Simulation summary

We ran PBE0-D3(BJ)/SMD//B3LYP-D4 on HCl-induced splitting of Ga(OH)$_{2}$(H$_{2}$O)-NHGa(OH)$_{2}$(H$_{2}$O) (GaN model cluster) at its Ga–N bond under aqueous conditions (with 3 extra waters treated explicitly, 1 mol L⁻¹ preassembled etchant, metal first coordinates the incoming group) (remark: this method missed its lab check; no saddle was found, so a constrained structure stands in for it; includes the metal's uptake of water; the metal may hold too few waters; forms with a further bridge, which can be much lower, were left out) and found that its Gibbs energy of activation Δ‡G for TS1 measured from the isolated reactants (formation of the Ga-Cl bond, 25 °C) is -26.5 kJ/mol.
When aqueous-phase oxidation by the HO$_{2}$⁻ anion of the Ge–H bond in SiGe modeled as a Ge(SiH$_{3}$)F$_{2}$–H cluster (reactants plus 3 explicit H2O, etchant conc. 1 M, multistep oxidative route) is calculated with ωB97M-V/SMD//B3LYP-D4 (remark: this method missed its lab check; no saddle was found, so a constrained structure stands in for it), the Gibbs energy of activation Δ‡G for TS1 measured from the isolated reactants (formation of the Ge-O bond, 25 °C) is 12.2 kJ/mol.
When the aqueous cleavage of the Si-C bond of SiF3-CH3 (a cluster model of a low-k organosilicate) by HF2⁻ (6 further explicit waters, etchant at 1 mol/L, associative path) is calculated with ωB97M-V/C-PCM//B3LYP-D4 (remark: this method missed its lab check; no saddle was found, so a constrained structure stands in for it), the Gibbs free energy difference ΔG at 25 °C of transition state 1 (Si-F formation accompanied by H transfer) with respect to the sum of the isolated reactants is 50.4 kJ/mol.
When the aqueous cleavage of the B-N bond of B(OH)2-NHB(NH2)2 (a cluster model of boron nitride) by water (3 further explicit waters, in pure water, associative path) is calculated with DLPNO-CCSD(T)/CBS//B3LYP-D4 plus ωB97M-V/SMD solvation (remark: this method missed its lab check; in ωB97M-V/SMD it lies below a neighboring minimum, so is no barrier from that side), the Gibbs energy of activation Δ‡G for TS1 measured from the isolated reactants (formation of the B-O bond, 25 °C) is 64.5 kJ/mol.
We ran PBE0-D3(BJ)/SMD//B3LYP-D4 on the aqueous oxidation of the Si-H bond of Si(OSiH3)3-H (a cluster model of silicon's native oxide) by peracetic acid (reactants plus 3 explicit H2O, etchant conc. 1 M, multistep oxidative route) (remark: this method missed its lab check; in ωB97M-V/SMD it lies below a neighboring minimum, so is no barrier from that side) and found that its Gibbs free energy difference ΔG at 25 °C of transition state 1 (Si-O formation accompanied by H transfer) with respect to the sum of the isolated reactants is 72.4 kJ/mol.
When the aqueous cleavage of the Si-Si bond of SiH2(OH)-SiH2OH (a cluster model of silicon) by water (3 further explicit waters, in pure water, associative path) is calculated with PBE0-D3(BJ)/SMD//B3LYP-D4 (remark: this method missed its lab check; in ωB97M-V/SMD it lies below a neighboring minimum, so is no barrier from that side), the Gibbs energy change at 25 °C on going from the separated reactants to transition state 1 (Si-O formation accompanied by 2 H transfers) is 75.2 kJ/mol.
When the aqueous cleavage of the Ge-Ge bond of GeH(GeH3)F-GeH3 (a cluster model of germanium) by HF (3 further explicit waters, etchant at 1 mol/L, associative path) is calculated with ωB97M-V/SMD//B3LYP-D4 (remark: this method missed its lab check; in ωB97M-V/SMD it lies below a neighboring minimum, so is no barrier from that side), the Gibbs energy change at 25 °C on going from the separated reactants to transition state 1 (Ge-F formation accompanied by 2 H transfers) is 43.5 kJ/mol, the ΔG(separated reactants → TS2) for Ge–Ge bond cleavage at 25 °C is 144.0 kJ/mol and the ΔG(TS3, 2 H transfers) vs. separated reactants at 25 °C is 141.7 kJ/mol.
We ran ωB97M-V/SMD//B3LYP-D4 on the reaction of Ge(OH)F$_{2}$–OGe(OH)$_{3}$ (model compound for GeO$_{2}$) with HF and the H$_{3}$O⁺ ion that cleaves the Ge–O linkage in water (3 more waters included explicitly, 1 mol dm⁻³ etchant with its components already associated, proceeds associatively) (remark: this method missed its lab check; in ωB97M-V/SMD it lies below a neighboring minimum, so is no barrier from that side) and found that its Gibbs free energy difference ΔG at 25 °C of transition state 1 (Ge-F formation accompanied by H transfer) with respect to the sum of the isolated reactants is 24.4 kJ/mol and its ΔG(TS3, H transfer) vs. separated reactants at 25 °C is -22.1 kJ/mol.
We ran PBE0-D3(BJ)/SMD//B3LYP-D4 on bond-breaking attack by water, assisted by H2NCH2CH2NH2, on the Si–C bond of the low-k SiOCH model cluster SiF$_{3}$–CH$_{3}$ in the aqueous phase (3 extra explicit H2O, [etchant] = 1 M, associative pathway) (remark: this method missed its lab check; in ωB97M-V/SMD it lies below a neighboring minimum, so is no barrier from that side) and found that its Gibbs free energy difference ΔG at 25 °C of transition state 1 (Si-O formation accompanied by H transfer) with respect to the sum of the isolated reactants is 34.8 kJ/mol.
When Ge–O bond breaking by H$_{3}$PO$_{4}$(aq) in the oxide of SiGe modeled as a GeF$_{3}$-OSiH$_{3}$ cluster (3 extra explicit H2O, [etchant] = 1 M, associative pathway) is calculated with ωB97M-V/C-PCM//B3LYP-D4 (remark: this method missed its lab check; no saddle was found, so a constrained structure stands in for it), the Gibbs free energy difference ΔG at 25 °C of transition state 1 (Ge-O formation accompanied by H transfer) with respect to the sum of the isolated reactants is 40.5 kJ/mol.
When hydrolytic Si–Br scission in SiH$_{3}$-Br by H$_{3}$O⁺ under acidic aqueous conditions (3 extra explicit H2O, [etchant] = 1 M, associative pathway) is calculated with LC-ωPBE-D3(BJ)/SMD//B3LYP-D4 (remark: this method missed its lab check; no saddle was found, so a constrained structure stands in for it; probably too high, as the hydronium must stay beside the bond), the Gibbs energy of activation Δ‡G for TS1 measured from the isolated reactants (formation of the Si-O bond, 25 °C) is 54.0 kJ/mol.
We ran r2SCAN-D4/SMD//B3LYP-D4 on the aqueous oxidation of the Si-Si bond of SiHF-Si on an edge of a ten-atom cage cut from silicon and capped with H, as on a (100) face (a cluster model of silicon) by H2O2 (3 further explicit waters, etchant at 1 mol/L, multistep oxidation) (remark: this method missed its lab check; in ωB97M-V/SMD it lies below a neighboring minimum, so is no barrier from that side) and found that its Gibbs free energy difference ΔG at 25 °C of transition state 1 (Si-O formation accompanied by H transfer) with respect to the sum of the isolated reactants is 33.6 kJ/mol.
We ran ωB97M-V/C-PCM//B3LYP-D4 on the aqueous cleavage of the Si-Br bond of Si(SiH3)3-Br (a cluster model of silicon after a halogen's etch) by water (helped by F⁻) (3 further explicit waters, etchant at 1 mol/L, associative path) (remark: this method missed its lab check; no saddle was found, so a constrained structure stands in for it; in ωB97M-V/SMD it lies below a neighboring minimum, so is no barrier from that side) and found that its Gibbs energy of activation Δ‡G for TS1 measured from the isolated reactants (formation of the Si-O bond, 25 °C) is 32.1 kJ/mol.
We ran PBE0-D3(BJ)/SMD//B3LYP-D4 on the aqueous oxidation of the Si-H bond of Si(SiH3)(CH3)(OH)-H (a cluster model of silicon with carbon) by HO2⁻ (3 further explicit waters, etchant at 1 mol/L, multistep oxidation) (remark: this method missed its lab check; no saddle was found, so a constrained structure stands in for it) and found that its Gibbs energy of activation Δ‡G for TS1 measured from the isolated reactants (formation of the Si-O bond, 25 °C) is 30.0 kJ/mol.
We ran ωB97M-V/C-PCM//B3LYP-D4 on F⁻-mediated splitting of SiHF$_{2}$-GeH$_{3}$ (SiGe model cluster) at its Si–Ge bond under aqueous conditions (3 extra explicit H2O, [etchant] = 1 M, associative pathway) (remark: this method missed its lab check; no saddle was found, so a constrained structure stands in for it; in ωB97M-V/SMD it lies below a neighboring minimum, so is no barrier from that side) and found that its Gibbs energy of activation Δ‡G for TS1 measured from the isolated reactants (formation of the Si-F bond, 25 °C) is 36.2 kJ/mol.
When the wet-etch step in which aqueous H$_{3}$O⁺ breaks the Si-Br bond of SiH$_{2}$(SiH$_{3}$)-Br (a model cluster for silicon previously etched with a halogen) by acid hydrolysis (3 extra explicit H2O, [etchant] = 1 M, associative pathway) is calculated with ωB97M-V/C-PCM//B3LYP-D4 (remark: this method missed its lab check; no saddle was found, so a constrained structure stands in for it; probably too high, as the hydronium must stay beside the bond), the Gibbs energy of activation Δ‡G for TS1 measured from the isolated reactants (formation of the Si-O bond, 25 °C) is 69.2 kJ/mol.
We ran LC-ωPBE-D3(BJ)/SMD//B3LYP-D4 on the aqueous cleavage of the Si-O bond of Si(CH2Cl)(OH)2-OSiH3 (a cluster model of a low-k film or a silane's monolayer) by acid hydrolysis with H3O⁺ (3 extra explicit H2O, [etchant] = 1 M, associative pathway) (remark: this method missed its lab check; in ωB97M-V/SMD it lies below a neighboring minimum, so is no barrier from that side; probably too high, as the hydronium must stay beside the bond) and found that its Gibbs free energy difference ΔG at 25 °C of transition state 1 (Si-O formation accompanied by H transfer) with respect to the sum of the isolated reactants is 85.7 kJ/mol.
We ran ωB97M-V/C-PCM//B3LYP-D4 on the aqueous cleavage of the Si-O bond of SiF2-O in the ring SiF2O(SiH2O)4 (a cluster model of SiO2) by F⁻ (3 extra explicit H2O, [etchant] = 1 M, associative pathway) (remark: this method missed its lab check; in ωB97M-V/SMD it lies below a neighboring minimum, so is no barrier from that side) and found that its Gibbs energy of activation Δ‡G for TS1 measured from the isolated reactants (formation of the Si-F bond, 25 °C) is 28.2 kJ/mol and its Gibbs free energy of the fourth transition state (Si-O bond cleavage) relative to the separated reactants at 25 °C is 12.5 kJ/mol.
We ran PBE0-D3(BJ)/SMD//B3LYP-D4 on Ge–H bond cleavage by H2O in the GeH(SiH$_{3}$)F–H cluster model of SiGe in aqueous solution (+3 explicit H2O, pure H2O, associative) (remark: this method missed its lab check; no saddle was found, so a constrained structure stands in for it) and found that its Gibbs energy of activation Δ‡G for TS1 measured from the isolated reactants (formation of the Ge-O bond, 25 °C) is 24.8 kJ/mol.
We ran ωB97M-V/SMD//B3LYP-D4 on the aqueous cleavage of the Si-O bond of Si(OH)3-OSiH3 (a cluster model of SiO2) by acid hydrolysis with H3O⁺ (1 further explicit water, etchant at 1 mol/L, associative path) (remark: this method missed its lab check; in ωB97M-V/SMD it lies below a neighboring minimum, so is no barrier from that side; with so few waters the separated reactants lie too high, so the etchant seems too reactive) and found that its Gibbs free energy difference ΔG at 25 °C of transition state 1 (Si-O formation accompanied by H transfer) with respect to the sum of the isolated reactants is 71.4 kJ/mol and its G$_{rel}$ of transition state 2 (H transfer and Si–O bond rupture, 25 °C, zero at the isolated reactants) is 75.2 kJ/mol.
We ran ωB97M-V/C-PCM//B3LYP-D4 on Ge–Ge bond scission in the Ge model cluster GeH(GeH$_{3}$)F–GeH$_{3}$ by F⁻(aq) (3 extra explicit H2O, [etchant] = 1 M, associative pathway) (remark: this method missed its lab check; no saddle was found, so a constrained structure stands in for it; in ωB97M-V/SMD it lies below a neighboring minimum, so is no barrier from that side) and found that its Gibbs energy of activation Δ‡G for TS1 measured from the isolated reactants (formation of the Ge-F bond, 25 °C) is 41.6 kJ/mol.
We ran r2SCAN-D4/SMD//B3LYP-D4 on neutral Si–O bond hydrolysis in Si(OH)$_{3}$–OSi(OH)$_{3}$ (SiO$_{2}$ cluster model) in water (+4 explicit H2O, pure H2O, associative) (remark: this method missed its lab check; in ωB97M-V/SMD it lies below a neighboring minimum, so is no barrier from that side) and found that its Gibbs energy change at 25 °C on going from the separated reactants to transition state 1 (Si-O formation accompanied by 2 H transfers) is 55.8 kJ/mol and its G$_{rel}$ of transition state 2 (H transfer and Si–O bond rupture, 25 °C, zero at the isolated reactants) is 60.0 kJ/mol.
We ran LC-ωPBE-D3(BJ)/SMD//B3LYP-D4 on neutral Ge–Si bond hydrolysis in GeF$_{3}$–SiH$_{3}$ (SiGe cluster model) in water (+3 explicit H2O, pure H2O, associative) (remark: this method missed its lab check; no saddle was found, so a constrained structure stands in for it) and found that its Gibbs energy of activation Δ‡G for TS1 measured from the isolated reactants (formation of the Ge-O bond, 25 °C) is 18.8 kJ/mol.
When HCl-induced splitting of Si(OSiH$_{3}$)(OH)$_{2}$-OSiH$_{3}$ (SiO$_{2}$ model cluster) at its Si–O bond under aqueous conditions (3 more waters included explicitly, 1 mol dm⁻³ etchant with its components already associated, proceeds associatively) is calculated with LC-ωPBE-D3(BJ)/SMD//B3LYP-D4 (remark: this method missed its lab check; in ωB97M-V/SMD it lies below a neighboring minimum, so is no barrier from that side), the Gibbs energy change at 25 °C on going from the separated reactants to transition state 1 (Si-Cl formation accompanied by 2 H transfers) is 78.8 kJ/mol.